| Compound | Symmetry | Method | Remark | Electron effective mass [m_e] |
|---|---|---|---|---|
| hexagonal La2O3 | P-3m1 | PBEsol | doubtful | 1.28 |
| 3R-CuYO2 | - | PBE+U | - | 0.66 |